## Zr-Ga-Al compound ZrGa₂Al₃ (P4̄m2)
LDA (VWN) results
electronic DOS in a window of about ±0.2 eV centered on the Fermi energy: 0.395 states/eV per atom